Computed values

Ba2AgZn3Sn4 [No. 115], neutral native Ba interstitial, 30-atom supercell by PBEsol => electronic density of states near the Fermi level (within about 0.4 eV) 0.346 states/eV per atom
Fr2KYBr6 [No. 225], neutral K antisite on the Fr site, relative to the pure elements, supercell of 40 atoms by r2SCAN => defect formation enthalpy ΔHf 0.57 eV